First-principles data

| Crystal | Symmetry | Case | Method | Remark | Result |
|---|---|---|---|---|---|
| perovskite BaTiO3 with 1 Al for Ti and 1 Nb for Ti in 8 formula units | - | lowest arrangement found, stress-free, space group Cm, pseudocubic axes a ≤ b ≤ c | DFT (PBEsol) | the same calculation in r2SCAN+rVV10 missed its lab check; the cell is polar, so this may be a frozen ferroelectric's response | a-axis soft-mode frequency 141 cm⁻¹; soft-mode frequency (E ∥ b) 141 cm⁻¹; wavenumber of the soft transverse optical phonon polarised along c 165 cm⁻¹; relative contribution of the soft mode to the lattice dielectric constant along a 0.15; soft-mode fraction of the ionic dielectric constant along b 0.15; relative weight of the soft mode in the phonon part of the permittivity (E ∥ c) 0.20 |
| rhombohedral LaAlO3 | - | La-site Ca, charge -1, atom: Al with 6 O at 1.89 to 1.92 Å, 3.3 Å from the defect | r2SCAN ΔSCF | such values missed their lab check, which had only other elements | Al 2p BE shift vs. pristine crystal -0.13 eV; initial-state component of the aluminum 2p XPS chemical shift, referenced to the defect-free host -0.14 eV; core-hole screening component of the aluminum 2p XPS chemical shift vs. the defect-free crystal 0.01 eV |
| RuTi | Pm-3m | Ti-site Zr | optB86b-vdW on r2SCAN geometries | not checked against measurements | dissolution energy of Zr with elemental bulk Zr and Ti as reference states 0.56 eV |
| Co | P63/mmc | in uniaxial strain normal to (0001), lateral lattice held | r2SCAN meta-GGA | past the first instability in PBEsol | true stress at 12% tensile strain 28.5 GPa; true stress at 15% tensile strain 31.1 GPa; true stress at 18% tensile strain 32.6 GPa; true stress at 21% tensile strain 34.3 GPa; true stress at 24% tensile strain 35.7 GPa; true stress at 27% tensile strain 36.7 GPa |
| low-cristobalite SiO2(101) (single-silanol coverage: 4.9 nm⁻²) | - | band of the skeletal bend at CH bonded to two C and Hf (the lower in wavenumber of 2 such; 2 modes per cell) at the reacting site before the step O-Hf(C5H5)(NMe2)(OH)* + H2O → O-Hf(C5H5)(OH)2* + HNMe2 (earlier: HfCp(NMe2)3 binds at O-H and loses NMe2 as HNMe2, then H2O replaces the grafted group's NMe2 with OH, releasing HNMe2), cell area 1.6 nm² | DFT (PBEsol) | not checked against measurements | infrared intensity I_⊥ (per cell, field perpendicular to the surface plane) 1.7 km/mol |
| A-La2O3 | - | La-site Si complexed with O-site N, charge 0, at a 4-fold site of O, C1 but nearly Cs symmetry, local vibrational mode: the highest of 5, mainly a stretch of Si-N | HSE06 at r2SCAN's lattice | its lab check passed, but had no case like this | ν_harm 878 cm⁻¹ |
| 3C-SiC | - | Si vacancy complexed with antisite C on the Si sublattice, lowest-energy configuration for each charge state | r2SCAN meta-GGA | the spin is unsure; not checked against measurements | lowest principal value of the force dipole tensor at defect charge q = -1, Fermi level at the top of the valence band (positive when it dilates the crystal) -13.9 eV; median eigenvalue of P_ij for q = -1 and E_F = E_v (positive = lattice expansion) -11.5 eV; largest principal value of the elastic dipole tensor in charge state -1 with the Fermi level at the VBM (positive for lattice expansion) -5.5 eV |
| baddeleyite-type HfO2 | - | Hf-site Al complexed with Hf-site Al, total magnetization (μB): 1 for q = +1, 0 for q = 0 | r2SCAN + one-dimensional multiphonon theory with HSE06 coupling | the same atoms are lower as another defect; the host also self-traps holes; from an extrapolated curve; such values missed their lab check badly, and real capture can be far faster | hole-capture cross section of the 0 charge state at 300 K, direct multiphonon process 1.3e-17 cm² |
| aqueous cleavage of the Ge-Ge bond of GeH2-Ge on an edge of a ten-atom cage cut from germanium and capped with H, as on a (100) face (a cluster model of germanium) by water | - | direct pathway with no adduct intermediate, in pure water, 3 extra water molecules treated explicitly | PBE0-D3(BJ)/SMD//B3LYP-D4 | this method missed its lab check; no saddle was found, so a constrained structure stands in for it | free-energy barrier from the infinitely separated reactants to the first TS at 25 °C (Ge–O bond formation, Ge–Ge bond rupture and H transfer) 165.2 kJ mol⁻¹ |
| bare Pt(111) | - | reaction NMe2* + H* → HNMe2 (ligand's removal by adsorbed hydrogen; following HNMe2 → NMe2* + H*), 1.07 nm² cell | r2SCAN+rVV10 | not checked against measurements; its electronic state is in doubt | net reaction energy to the desorbed, separated products 1.05 eV; reaction energy to the adsorbed products, before desorption -0.65 eV; desorption energy of the gaseous product 1.70 eV |
| single Ne atom on free-standing 1H-MoS2 (monolayer), two S vacancies, one per face, at the shortest possible distance | - | - | r2SCAN+rVV10 | r2SCAN+rVV10 missed its lab check on the few such cases measured; bonds of the sheet break open; assumes that the spin changes freely | through-plane migration barrier (physisorbed state → TS) 6.12 eV |
| single Rh adatom at a triangular-microfacet step edge (B step) on the (111) face of Au | - | - | transition-state theory on PBEsol with r2SCAN+rVV10's prefactor | the same calculation in r2SCAN+rVV10 missed its lab check on barriers; the adatom is metastable, as it's lower once it enters or rearranges the surface; functionals disagree on its spin | Γ_hop per path on the terrace at 25 °C 8.8e+09 s⁻¹; Γ_hop per path on the terrace at 100 °C 2.6e+10 s⁻¹; Γ_hop per path on the terrace at 250 °C 9e+10 s⁻¹ |
| V_O with NH added, near the amorphous HfO2/amorphous InGaZn4O7 interface | - | d_int = 0.6 Å (in a-InGaZn4O7, from interface #1) | HSE06 hybrid DFT | one site in one model; a metastable level; the glass itself may hold the carrier; the passivant doesn't stay bonded at the defect; includes a wider rearrangement of the stack; an unsure charge correction; its depth differs with its charge; this method missed its lab check | thermodynamic charge-state transition energy (+6/+5) measured from the valence band top of amorphous InGaZn4O7 2.07 eV |
| gaseous SiF(NMe2)2 | - | name: bis(dimethylamido)fluorosilicon | G0W0@ωB97X-D3(BJ)//ωB97X-D3(BJ) | not checked against measurements | BE of occupied level 1 (levels counted from the highest, degeneracies grouped) 7.7 eV; BE of occupied level 2 (levels counted from the highest, degeneracies grouped) 9.0 eV; BE of occupied level 3 (levels counted from the highest, degeneracies grouped) 9.1 eV; BE of occupied level 4 (levels counted from the highest, degeneracies grouped) 9.8 eV; BE of occupied level 5 (levels counted from the highest, degeneracies grouped) 12.5 eV; BE of occupied level 6 (levels counted from the highest, degeneracies grouped) 13.3 eV |
| amorphous-phase GeS2 | - | reaction S-S + H2O → S-OH + H-S of one molecule with one S-S bond, at one 2.06 Å bond picked as typical, with the attacked S bonded to 1 S and 1 Ge, and the leaving S to 1 S and 1 Ge at an angle of 102° to the bond, in the product | r2SCAN+rVV10 | a learned potential made the glass | Bader charge on the attacked S atom 0.25 e; Bader charge of the leaving sulfur -0.31 e; Bader charge on the O atom of the molecule -1.17 e; QTAIM charge of the transferred H atom 0.00 e |
| adsorbate-free TiC(100) | - | ordered monolayer of the carboxylic acid C13H26O2 (R-COOH → RCOO* + ½ H2, R = dodecyl), packing density 5.36 molecules/nm², 1 per supercell | rev-vdW-DF2 | this kind of calculation missed its lab check | monolayer thickness (top atom of the uncoated surface to top atom of the molecules, excluding H) 16.6 Å |